Simulation summary

## freestanding (010)-oriented antipolar Pbca Hf$_{0.5}$Zr$_{0.5}$O$_{2}$ thin film with a thickness of 5 cation layers, indices based on a 10.0 × 5.2 × 5.1 Å unit cell, layered Hf/Zr ordering, bare surfaces
PBEsol on r2SCAN+rVV10 geometries results
remark: not checked against measurements
γ$_{surf}$ (mean of both faces): 1.69 J/m^2
E − E(bulk monoclinic P21/c): 577.4 meV per cation
relative energy of the parent bulk polymorph, referenced to bulk monoclinic P21/c: 40.9 meV per cation
absolute difference in E$_{vac}$ between the top and bottom surfaces: 0.80 eV

## unsupported (-111) nanosheet comprising 5 cationic layers of m-HfO$_{2}$ (P21/c), 4 × (O → NH) per face per cell, cell area 44 Å²
PBEsol on r2SCAN+rVV10 geometries results
remark: not checked against measurements
γ$_{surf}$ (mean of both faces, relative to the crystal and free NH3 and H2O at 0 K): 2.69 J/m^2
E − E$_{ref}$ (ref.: bulk monoclinic P21/c with isolated NH$_{3}$ and H$_{2}$O at 0 K): 732.1 meV per cation
reaction energy relative to the bare film per O replaced by NH, with NH$_{3}$ consumed and H$_{2}$O released (negative if favorable): 1.029 eV